Computed values

At the DFT-r2SCAN level, the (114) surface of TiAl2Ge (I4/mmm) shows a work function of 4.20 eV.

At the DFT-r2SCAN level, HgIr2Se4 (P2/m) shows a volume per atom of 24.6 Å3/atom.